Simulation summary

* gaseous Zn(allyl)2⁻, doublet, anion of: bis(allyl)zinc: ωB97X-D3(BJ) minimum Zn–C distance between central atom and ligand 2.078 Å, longest center-to-ligand Zn–C distance 3.727 Å, allyl-Zn-allyl angle 101 degrees